DFT results

Ba2Ir2S3O (Pm) / HSE (remark: doubtful: it includes the strain energy of another functional's geometry) / enthalpy of mixing ΔH_mix from the Cmcm end members BaIrO2 and BaIrS2: 69.73 meV atom⁻¹